First-principles data

- W2Mo [Cmmm]: DFT (r2SCAN) lattice parameter along the a axis 4.473 Å, lattice parameter b 13.42 Å, c-axis length 3.162 Å, mass per unit volume 16.23 g cm⁻³, average nearest-neighbor distance 2.737 Å
- Ba3Fe2PbO9 [P-3m1]: DFT (r2SCAN) (remark: not the ground state) lattice parameter along the a axis 5.724 Å, c-axis length 7.029 Å, mass per unit volume 7.284 g cm⁻³, average nearest-neighbor distance 2.136 Å
- Hf1 In4 Ta1 [#123], +2% (001) biaxial strain: DFT (r2SCAN) lattice parameter along the a axis 4.365 Å, c-axis length 7.230 Å, mass per unit volume 9.871 g cm⁻³, average nearest-neighbor distance 2.934 Å, d_min(Ta–first shell) 3.086 Å, first-shell Ta bond distance (max.) 3.089 Å
- Bi1 Cl6 Mg1 Rb1 [#149]: DFT (r2SCAN) lattice parameter along the a axis 6.826 Å, c-axis length 7.224 Å, mass per unit volume 3.027 g cm⁻³, average nearest-neighbor distance 2.632 Å
- C1 N4 Nb3 V2 [#156]: DFT-PBEsol lattice parameter along the a axis 2.878 Å, c-axis length 13.81 Å, mass per unit volume 7.522 g cm⁻³, average nearest-neighbor distance 2.140 Å
- B1 lanthanum monoselenide: DFT-PBEsol lattice parameter along the a axis 6.019 Å, mass per unit volume 6.636 g cm⁻³, average nearest-neighbor distance 3.010 Å, average distance from Se to its 6 nearest neighbors 3.010 Å; vs experiment: a = 6.066 Å (NaCl type)
- Pb2Cd2S3Te [Cm], -0.8% uniaxial strain along [010]: hybrid DFT (HSE06) lattice parameter along the a axis 13.65 Å, lattice parameter b 4.005 Å, c-axis length 7.721 Å, mass per unit volume 6.825 g cm⁻³, average nearest-neighbor distance 2.716 Å, d_min(Te–first shell) 2.883 Å
- Cu2 Pt3 [#166], at p = 8 GPa: DFT (r2SCAN) lattice parameter along the a axis 2.691 Å, c-axis length 32.34 Å, mass per unit volume 17.50 g cm⁻³, average nearest-neighbor distance 2.603 Å
- chalcopyrite CuGaS2 [I-42d], +1.5% biaxial strain in the (001) plane: hybrid DFT (HSE06) lattice parameter along the a axis 5.446 Å, c-axis length 10.35 Å, mass per unit volume 4.270 g cm⁻³, average nearest-neighbor distance 2.309 Å, d_min(S–first shell) 2.298 Å, perpendicular strain ε⊥ along the (001) normal -1.732 %; vs experiment: unstrained CuGaS2 (gallite, I-42d): density 4.35 g/cm³ (calculated from X-ray cell); unstrained CuGaS2 (tetragonal, I-42d): a = 5.36, c = 10.49 Å
- zinc blende magnesium selenide [#216]: DFT (r2SCAN) lattice parameter along the a axis 5.939 Å, mass per unit volume 3.275 g cm⁻³, average nearest-neighbor distance 2.572 Å, d_min(Se–first shell) 2.572 Å, first-shell Se bond distance (max.) 2.572 Å; vs experiment: MgSe (phase not stated): density 4.21 g/cm³
- Hf1 In4 O8 [#12]: DFT (r2SCAN) (remark: doubtful: two programs disagree under PBEsol) lattice parameter along the a axis 13.42 Å, c-axis length 10.35 Å
- ordered In0.5Ga0.5Te0.5S2.5 [#1]: DFT (r2SCAN) (remark: doubtful: two programs disagree under PBEsol) lattice parameter along the a axis 6.555 Å, c-axis length 6.892 Å, average distance from Ga to its 4 nearest neighbors 2.288 Å
- ordered Sc0.5Ga0.25Al0.25N [#123], at p = 5 GPa: hybrid DFT (HSE06) lattice parameter along the a axis 3.047 Å, c-axis length 8.646 Å, mass per unit volume 5.020 g cm⁻³, average nearest-neighbor distance 2.124 Å, d_min(N–first shell) 2.093 Å, first-shell N bond distance (max.) 2.230 Å
- ordered HgSe0.8Te0.2 [#160], uniaxial strain ε = +2.4% along [0001]: DFT (r2SCAN) lattice parameter along the a axis 4.395 Å, c-axis length 55.55 Å, mass per unit volume 7.753 g cm⁻³, average nearest-neighbor distance 2.700 Å, d_min(Se–first shell) 2.665 Å, first-shell Se bond distance (max.) 2.706 Å
- Al1 Bi1 O6 Zn2 [#146]: DFT (r2SCAN) lattice parameter along the a axis 5.187 Å, c-axis length 13.94 Å, mass per unit volume 7.096 g cm⁻³, average nearest-neighbor distance 1.960 Å
- Cs3TeO4F [P-43m]: DFT (r2SCAN) lattice parameter along the a axis 6.180 Å, mass per unit volume 4.286 g cm⁻³, average nearest-neighbor distance 2.379 Å, d_min(F–first shell) 3.090 Å, first-shell F bond distance (max.) 3.090 Å